{"compound": "GaSiSbTe", "space_group": "P-6m2", "method": "vdW-DF3-opt2", "total magnetic moment per atom [μB/atom]": 0.00}
{"compound": "Al2AuLi", "space_group": "Fm-3m", "method": "DFT-r2SCAN", "elastic shear modulus [GPa]": 30, "Young's modulus E [GPa]": 81}